DFT results

rev-vdW-DF2 run on MoOCl4 adsorbed on the Mo(321) surface precovered with 5.4 × 10^14 Si atoms/cm², slab area 1.11 × 10⁻¹⁴ cm² per cell (remark: it may split as it lands) finished: d(Mo–O) in the adsorbate = 2.05 angstrom